CaRu2B2 (Fddd)
functional: DFT-r2SCAN
volume: 14.5 Å³ per atom

LiMgBN2 (I-4m2)
functional: DFT-HSE06
calculated band gap: 3.83 eV